crystal & space group & system & theory & remark & result \\
\hline
TiNi$_2$Cu & P4/mmm & - & MACE-MPA-0 (machine-learned potential) & - & average volume per atom 12.5 Å³ per atom \\
rhombohedral K2MgGeCl6 & R-3, no. 148 & - & r2SCAN meta-GGA & - & hole conductivity effective mass (directional harmonic mean) 2.332 m₀ \\
Nb$_3$Au$_2$ & I4/mmm & - & PET-OMat-S (machine-learned potential) & without LO-TO splitting & ω$_{max}$(Γ) 232 cm-1 \\
Ca$_2$LaSe$_3$ & Immm & - & HSE06 hybrid DFT & without LO-TO splitting & ω$_{max}$(Γ) 196 cm-1 \\
LaNiAl$_4$Ge$_2$ & R$\bar{3}$m & - & r2SCAN meta-GGA & - & average volume per atom 19.5 Å³ per atom \\
Ta$_2$Se$_3$ & P2$_1$/m & biaxially strained by -3% in the (010) plane & DFT (PBEsol) & - & near-Fermi-level density of states (DOS, window half-width ≈ 0.2 eV) 0.398 states/eV per atom; strain energy per atom 23.38 meV per atom; avg. in-plane stress (+ = tension) -6.613 GPa \\
Ce$_6$Ga$_2$ON & Fm$\bar{3}$m & - & r2SCAN meta-GGA & - & net magnetic moment μ 0.60 μ_B/atom \\
NbTa$_2$C$_2$ & R$\bar{3}$m & constrained to the NbV$_2$C$_2$ lattice & r2SCAN meta-GGA & - & lowest q = 0 optical phonon frequency ν$_{opt}$ (minus sign if imaginary) 132.4 cm-1 \\
HfO$_2$ & P4$_2$/nmc & +5.4% [001]/[110] shear strain & r2SCAN meta-GGA & - & strain energy per atom 1.925 meV per atom; shear stress component 1.055 GPa \\
NaGeAs & R3m & - & DFT (PBEsol) & - & formation energy from the elements -0.27 eV per atom \\
rhombohedral InGaAl2N4 (indium gallium aluminum nitride) & R-3m, no. 166 & at 10 GPa & DD-RSH-CAM & - & computed lowest direct band-gap energy E$_{dir}$ 4.700 eV \\
Sc4Sb2AsTe & Cmmm & - & HSE06 hybrid DFT & - & lowest q = 0 optical phonon frequency ν$_{opt}$ (minus sign if imaginary) 74.03 cm-1 \\
RbK5P2 & P3m1 & - & r2SCAN meta-GGA & - & formation energy from the elements -0.34 eV per atom \\
Cr$_2$InGaO$_6$ & Pm & constrained to the Mo$_2$InGaO$_6$ lattice & PBEsol+SOC & - & net magnetic moment μ 0.58 μ_B/atom \\
AuPSeS & P1 & - & MS-B86bl & doubtful: it includes the strain energy of another functional's geometry & mixing energy relative to AuPS$_2$ and AuPSe$_2$ in the Pm structure -0.626 meV per atom \\
Sc$_3$InAl$_2$N$_6$ & Pmmm & - & HSE06 hybrid DFT & - & formation energy from the elements -1.34 eV per atom \\
Y$_2$SbTe & R$\bar{3}$m & - & DFT (PBEsol) & - & Debye temperature (elastic) 262.0 K \\
Zr$_3$S$_2$Se$_3$Te & P3m1 & - & rVV10 & - & bulk modulus K 35 GPa \\
CdSnAsSb & Cc & - & sX-LDA & - & computed band gap E$_g$ 0.00 eV \\
In$_4$N$_3$Sb & P3m1 & constrained to the In$_4$N$_3$As lattice & HSE06 hybrid DFT & - & computed band gap E$_g$ 0.00 eV \\
ScIn2SbTe6 & Pm & - & r2SCAN+rVV10 & doubtful & hole conductivity effective mass (directional harmonic mean) 0.267 m₀ \\
stannite-type CuZn$_2$InS$_4$ & - & uniaxially strained by +0.8% along [110] & DFT (PBEsol) & without LO-TO splitting & ω$_{max}$(Γ) 333 cm-1 \\
In$_3$NAs$_2$ & P3m1 & biaxially strained by -2% in the (10$\bar{1}$0) plane & SCAN & - & near-Fermi-level density of states (DOS, window half-width ≈ 0.2 eV) 0.092 states/eV per atom \\
HfAl$_3$ & Pm$\bar{3}$m & 12 GPa & DFT (PBEsol) & - & near-Fermi-level density of states (DOS, window half-width ≈ 0.2 eV) 0.398 states/eV per atom; mean carrier speed at the Fermi energy 8.537 10⁵ m/s \\
MgBe$_3$P$_2$N$_6$ & P1 & - & PET-OMAD-S (machine-learned potential) & - & bulk modulus K 200 GPa \\
Na2SrAsF & P4/mmm & - & PET-MAD-S 1.6 (machine-learned potential) & - & formation energy from the elements -1.80 eV per atom \\
W$_5$NbRh$_2$ & P$\bar{4}$m2 & - & HSE12+SOC & - & near-Fermi-level density of states (DOS, window half-width ≈ 0.2 eV) 0.666 states/eV per atom \\
NaGaGeS4 & I-4 & - & r2SCAN meta-GGA & - & lattice constant a 6.213 angstrom; c-axis lattice parameter 8.787 angstrom; ρ 2.875 g/cm³; mean distance to the closest neighbouring atom 2.310 angstrom; average nearest-neighbor distance around S (CN = 2) 2.253 angstrom \\
L12 TiPd$_3$ & Pm$\bar{3}$m & biaxially strained by +2% in the (001) plane, cell otherwise fixed & HSE06 hybrid DFT & - & near-Fermi-level density of states (DOS, window half-width ≈ 0.2 eV) 0.331 states/eV per atom; mean carrier speed at the Fermi energy 2.990 10⁵ m/s; strain energy per atom 15.10 meV per atom; avg. in-plane stress (+ = tension) 7.817 GPa \\
Cu2ZnPbS4 & I-42m & - & r2SCAN+D3(BJ) & - & near-Fermi-level density of states (DOS, window half-width ≈ 0.2 eV) 0.263 states/eV per atom \\
Sr2ZrNbO6 & Pm & on the lattice of Sr2ZrTiO6 & r2SCAN+rVV10 & - & near-Fermi-level density of states (DOS, window half-width ≈ 0.2 eV) 0.227 states/eV per atom \\
ordered Hf$_{0.75}$Zr$_{0.25}$ & Pm$\bar{3}$m & - & DFT (PBEsol) & - & formation energy from the elements 0.06 eV per atom \\